scalar-relativistic LDA run on isolated C⁰–Lu⁰ atom pair, lowest electronic state found, head-on collision, by centre-of-mass energy (remark: not checked against measurements) finished: distance of closest approach (at 1 eV) = 1.405 Å, distance of closest approach (at 3 eV) = 1.342 Å, distance of closest approach (at 10 eV) = 1.207 Å, distance of closest approach (at 30 eV) = 1.035 Å, distance of closest approach (at 100 eV) = 0.826 Å, distance of closest approach (at 300 eV) = 0.631 Å
RPBE on rescaled r2SCAN geometries run on TiN (titanium nitride) (space group Fm-3m), free-standing 0.37 nm thick (111) film, 3 atomic layers, both faces Ti-terminated, 300 K, current along [10-1] (remark: not checked against measurements) finished: ballistic conductance per width = 5.66 G₀/nm, ballistic conductance per cross-sectional area = 1.18 ×10¹⁵ S/m², ratio to the bulk's ballistic conductance per area = 0.963, ratio to the bulk's conductivity (at the same constant relaxation time) = 0.355, share of the ballistic conductance in the better-conducting spin channel = 50 %
rev-vdW-DF2//r2SCAN+rVV10 run on amorphous Ta2O5 with 4.7 OH per nm², reaction O-H* + HfCl4 → O-HfCl3* + HCl (first ligand exchange), 1.27 nm² cell (remark: not checked against measurements; one patch of a glass that a learned potential made; other bonds change too) finished: reaction energy (from the separated reactants to the separated products) = -1.30 eV, desorption energy of the gaseous product = 0.30 eV
r2SCAN+rVV10//rev-vdW-DF2 run on surface reaction W((CH₃)₃CN)2(ads) → W((CH₃)₃CN)(ads) + (CH₃)₃CN(ads) on W(110) (remark: the same calculation in rev-vdW-DF2 missed its lab check; no saddle, and the path may rise further) finished: energy of the proposed path's top above the adsorbed reactant = 0.75 eV
r2SCAN run on amorphous In-Zn oxide (In:Zn = 1:1), O atom (bonded to 2 In and 2 Zn; 3.19 Å from the defect) at an O vacancy (charge 0; the missing O was bonded to 2 In and 3 Zn; nearest metals Zn at 1.7 Å, In at 2.0 Å, Zn at 2.2 Å, Zn at 2.6 Å and In at 2.6 Å) (remark: not checked against measurements; a learned potential made the glass; with the core hole its sign may differ) finished: initial-state O 1s binding-energy shift (relative to its element's mean in the defect-free film) = -0.02 eV, initial-state O 1s binding-energy shift (relative to the same atom without the defect) = 0.26 eV
RPA@PBEsol//r2SCAN+rVV10 run on reconstruction of the clean β-phase Ga₂O₃ (010) face, with 7.3 O removed per nm² and 2 F put in place of each, reaction O(surface) + 2 HF(g) → 2 F(surface) + H2O(g), 1.37 nm² cell (remark: not checked against measurements; a rebuilt layer, which a real surface needn't reach) finished: mean reaction energy (from zero up to this coverage) = -1.75 eV
r2SCAN-D4/SMD//B3LYP-D4 run on aqueous cleavage of the Si-O bond of Si(OH)3-OC2H5 (a cluster model of deposited SiO2) by F⁻, 3 further explicit waters, etchant at 1 mol/L, associative path (remark: this method missed its lab check; the change with temperature is unreliable) finished: log10 of the Eyring rate per bond in s⁻¹ (80 °C, 1 mol/L of etchant) = 1.7
harmonic transition-state theory on r2SCAN+rVV10//rev-vdW-DF2 run on loss of one H atom from adsorbed N₂H₄ to the Mo(110) surface, leaving NH₂NH* and H*, at a NH precoverage of 12.5 per nm², 1.12 nm² cell (remark: the same calculation in rev-vdW-DF2 missed its lab check on clean surfaces' barriers; the barrier may be too high, as the path starts above the reactants' lowest state) finished: log10 of the forward rate constant in s⁻¹ (200 °C) = 2.8, log10 of the forward rate constant in s⁻¹ (300 °C) = 4.4, log10 of the forward rate constant in s⁻¹ (400 °C) = 5.5, log10 of the backward rate constant in s⁻¹ (300 °C, per site at unit coverages) = -0.8
RPBE//rev-vdW-DF2 run on cyclo[CH(SiH)CHCHCHCH]* → C5H5* + SiH* on the Si-terminated (011) surface of MnP-type RhSi (b < a < c) (remark: not checked against measurements) finished: reaction energy (each species adsorbed separately) = 0.19 eV
LDA run on Hf₀.₅Zr₀.₅O₂, polar orthorhombic phase (Pca21), (001) film at 0% biaxial strain, one quasi-random Hf16Zr16O64 cell, uniform polarization reversal with oxygen crossing the cation planes, through Pbcm (remark: the same calculation in r2SCAN+rVV10 missed its lab check; real films switch at far lower fields) finished: intrinsic coercive field from the path's steepest slope (forward) = 16.5 MV/cm, intrinsic coercive field from the path's steepest slope (backward) = 16.5 MV/cm
CCSD(T)//ωB97X-D3(BJ) run on F⁻ formation from gaseous CF₃OCF=CF₂ by electron-induced ion-pair dissociation, leaving CF₃OCFCF⁺, parent molecule: perfluoro(methyl vinyl ether) (remark: not checked against measurements; a ground state's spin is unsure) finished: thermochemical threshold energy at 0 K = 11.74 eV
transition-state theory on r2SCAN+rVV10 run on amorphous Si₃N₄ with surface densities of 4.3 NH₂ and 4.3 NH per nm², reaction [C5H7O2]* + Mo(cht)(CO)3 → [C5H7O2]Mo(cht)(CO)2* + CO (Mo(cht)(CO)3 = tricarbonyl(cycloheptatriene)molybdenum) at a full inhibitor layer of acetylacetone (enol) (bound by Hacac + NH2* → C5H7O2* + NH3; 3.4 per nm²), less one molecule per cell,, 1.16 nm² cell, gas at 10 Pa (remark: not checked against measurements; an unconfirmed saddle; its edge-sharing tetrahedra may be unusually reactive; one patch of a glass that a learned potential made; the slab has a lower form; with estimated vibrations) finished: Arrhenius activation energy of the reaction from the adsorbed state (250 °C) = 1.49 eV, log10 of the prefactor of the reaction from the adsorbed state in s⁻¹ (250 °C) = 13.3, log10 of the rate constant of the reaction from the adsorbed state in s⁻¹ (250 °C) = -1.0, log10 of the reverse rate constant in s⁻¹ (250 °C) = 8.5, log10 of the reaction probability per collision (250 °C) = -12.4
RPBE-D3//r2SCAN+rVV10 run on adsorbed H₂ on rutile TiO₂(110) after chlorination to 2.6 terminal plus 2.6 bridging Cl per nm², coverage 0.87 per nm², intact (remark: not checked against measurements; depends on the slab's thickness) finished: adsorption energy (negative if bound) = -0.17 eV
r2SCAN run on zincblende GaN with 8.33% Sb cation substitution, stress-free, one quasi-random Ga44Sb4N48 cell (remark: not checked against measurements) finished: lattice constant a = 4.554 Å
a collision-limit estimate on ωB97M(2)//PBE0-D3(BJ) run on gas-phase reaction BHBr2 → BHBr + Br (remark: not checked against measurements) finished: log10 of an upper bound on the high-pressure rate constant in s⁻¹ (200 °C) = -30.8, log10 of an upper bound on the high-pressure rate constant in s⁻¹ (300 °C) = -22.5, log10 of an upper bound on the high-pressure rate constant in s⁻¹ (400 °C) = -16.7
PBE0-D3(BJ) run on gas-phase reaction ZrCl4(C2H4) → ZrCl4 + C2H4 finished: Zr-C distance to the leaving ligand in the reactant = 3.103 Å, total Wiberg-Mayer bond order to the leaving ligand = 0.16, Bader charge on the leaving ligand in the reactant = 0.04 e, electronic dissociation energy to unrelaxed fragments = 47 kJ/mol
r2SCAN-D4//ωB97X-D3(BJ) run on fragmentation of a free CuBr molecule into atomic copper and the Br⁻ anion upon electron capture (remark: not checked against measurements) finished: thermochemical threshold energy at 0 K = 0.01 eV
HSE06 run on wurtzite AlN with B on 12.5% of the cation sites and Gd on 12.5% of the cation sites, stress-free, one quasi-random Al36B6Gd6N48 cell (remark: this method missed its lab check; 4f levels left out) finished: computed band gap (counting any defect levels) = 3.7 eV
transition-state theory on rev-vdW-DF2//r2SCAN+rVV10 run on otherwise H-terminated Si(001)-(2×1), reaction GeCl4(g) → GeCl3* + Cl* (dissociative adsorption) at the two atoms of one dimer (bare Si and bare Si), 2.36 nm² cell (remark: r2SCAN+rVV10 missed its lab check on barriers) finished: log10 of the rate of crossing the barrier in s⁻¹ (from the gas at 1 Torr, per free site, 400 °C) = 2.8, log10 of the rate of crossing the barrier in s⁻¹ (from the gas at 1 Torr, per free site, 600 °C) = 2.6, log10 of the rate of crossing the barrier in s⁻¹ (from the gas at 1 Torr, per free site, 800 °C) = 2.5, log10 of the rate of crossing the barrier in s⁻¹ (from the gas at 1 Torr, per free site, 1000 °C) = 2.5, log10 of the rate constant of crossing the barrier in s⁻¹ (from the adsorbed state, 400 °C) = 11.0, log10 of the rate constant of crossing the barrier in s⁻¹ (from the adsorbed state, 600 °C) = 11.3
scalar-relativistic Hartree-Fock run on isolated S⁰–Sb⁰ atom pair, lowest electronic state found, relative to the separate atoms (remark: not checked against measurements) finished: interaction energy (2 Å apart) = -0.275 eV, interaction energy (2.2 Å apart) = -1.076 eV
r2SCAN with HSE06 band edges run on rutile MgF2 (space group P42/mnm), Si on Mg's site (remark: such peaks were too low in GaN) finished: emission peak if radiative (hole capture at charge 0) = 2.96 eV
r2SCAN+rVV10 run on La-Mo co-doped m-ZrO₂ (P21/c), 6.25 cat% La and 3.12 cat% Mo, stress-free, one quasi-random Zr29La2MoO64 cell finished: effective coordination number of La = 6.7, mean bond length of La = 2.359 Å, effective coordination number of Zr = 6.7, mean bond length of Zr = 2.145 Å, effective coordination number of Mo = 5.5, mean bond length of Mo = 1.935 Å
detailed balance with unit sticking on optB88-vdW//rev-vdW-DF2 run on CH3CHCH2 adsorbed on Mo/N-terminated β-Mo2N(001) (remark: the same calculation in rev-vdW-DF2 missed its lab check on binding energies) finished: log10 of the desorption rate constant in s⁻¹ (200 °C) = 3.1, log10 of the desorption rate constant in s⁻¹ (300 °C) = 5.7, log10 of the desorption rate constant in s⁻¹ (400 °C) = 7.6
CCSD(T)//ωB97X-D3(BJ) run on dipolar dissociation (DD) channel e⁻ + HfF(OH)₂ → F⁻ + [Hf(OH)₂]⁺ + e⁻ (gas phase) (remark: not checked against measurements) finished: thermochemical threshold energy at 0 K = 9.95 eV
HSE06 on r2SCAN geometries run on amorphous form of InGaZnO₄, O atom (bonded to 2 In and 1 Ga; 2.57 Å from the defect) at interstitial H (charge -1; as H on metal; nearest metals In at 1.9 Å, In at 2.0 Å, Ga at 3.2 Å, Ga at 3.3 Å and Ga at 3.4 Å) (remark: such values missed their lab check; a learned potential made the glass; usually not the lowest form at this charge; includes a lasting rearrangement of the glass; the sign means little, as η is near 1) finished: quadrupole coupling C_Q of ¹⁷O = -2.42 MHz
rev-vdW-DF2 run on surface reaction CH₃CO(ads) + O(ads) → CH₂CO(ads) + OH(ads) on Ni(111) (remark: not checked against measurements) finished: reaction energy (each species adsorbed separately) = 0.42 eV
transition-state theory on rev-vdW-DF2//r2SCAN+rVV10 run on clean GaAs(001)(2×4)-β2, reaction PH3(g) → PH2* + H* (dissociative adsorption; PH2 goes to the Ga atom and H to the As atom) at a threefold atom at the trench's edge and the dimer atom that it bears (bare Ga and bare As), 2.55 nm² cell (remark: r2SCAN+rVV10 missed its lab check on barriers) finished: log10 of the rate of crossing the barrier in s⁻¹ (from the gas at 1 Torr, per free site, 400 °C) = -1.6, log10 of the rate of crossing the barrier in s⁻¹ (from the gas at 1 Torr, per free site, 550 °C) = -0.8, log10 of the rate of crossing the barrier in s⁻¹ (from the gas at 1 Torr, per free site, 700 °C) = -0.2, log10 of the rate constant of crossing the barrier in s⁻¹ (from the adsorbed state, 400 °C) = 4.2, log10 of the rate constant of crossing the barrier in s⁻¹ (from the adsorbed state, 550 °C) = 5.7, log10 of the rate constant of crossing the barrier in s⁻¹ (from the adsorbed state, 700 °C) = 6.7
LC-ωPBE-D3(BJ)/SMD//B3LYP-D4 with no outer waters run on binding of C₇H₃NO₄²⁻ to [Ga(H₂O)₆]³⁺ in water to give [Ga(C₇H₃NO₄)(H₂O)₃]⁺ and 3 H₂O, ligand, in any protonation state: dipicolinate (remark: the same calculation in ωB97M-V/SMD missed its lab check; the method's mean absolute error on like measurements is 8.8 log units) finished: log10 of the binding constant at 25 °C = 31.8
r2SCAN run on N on O's site in amorphous In-Ga-Zn oxide (In:Ga:Zn = 1:1:4), at an O site originally bonded to Zn at 1.94 Å, Zn at 1.99 Å, Zn at 2.01 Å, Zn at 2.02 Å (remark: a learned potential made the glass; not checked against measurements, and a related check on crystals missed; one site in one model; may include the glass's own relaxation; includes a lasting rearrangement of the glass; in a larger cell the conduction band may take its electrons) finished: transition level above valence band (+1/-1) = 0.65 eV
r2SCAN+rVV10 run on bare monoclinic HfO2(-111), surface O atom (bonded to H and 2 Hf; 0.1 Å above the adsorbate-free surface's top heavy atom) beside reacted H2S (split into SH (on Hf) and H (on O)), coverage 0.76 per nm² (remark: other products may be lower) finished: bond length O-H = 0.96 Å, shortest bond length O-Hf = 2.15 Å, longest bond length O-Hf = 2.18 Å
PBE0-D3(BJ)//ωB97X-D3(BJ) run on gas-phase dissociative electron attachment e⁻ + GaMe2I → GaMe2 + I⁻ (remark: not checked against measurements) finished: thermochemical threshold energy at 0 K = 0.47 eV
harmonic transition-state theory on RPBE//rev-vdW-DF2 run on RhO(acac)* → Rh(acac)* + O* on the Rh(111) surface, acac: acetylacetonate finished: log10 of the forward rate constant in s⁻¹ (200 °C) = 8.2, log10 of the forward rate constant in s⁻¹ (300 °C) = 9.1, log10 of the forward rate constant in s⁻¹ (400 °C) = 9.7, log10 of the backward rate constant in s⁻¹ (300 °C, per site at unit coverages) = 10.2